DFT results

[DFT (r2SCAN)] Sc2ZrAlC in P4/mmm: elastic stiffness C11 = 253 GPa, elastic stiffness C12 = 42.5 GPa, elastic stiffness C13 = 45.8 GPa, elastic stiffness C33 = 296 GPa, elastic stiffness C44 = 87.2 GPa, elastic stiffness C66 = 87.6 GPa
[DFT (r2SCAN)] Ba3CrS5 in P63/mcm: elastic stiffness C11 = 82.0 GPa, elastic stiffness C12 = 35.3 GPa, elastic stiffness C13 = 23.2 GPa, elastic stiffness C33 = 84.8 GPa, elastic stiffness C44 = 24.0 GPa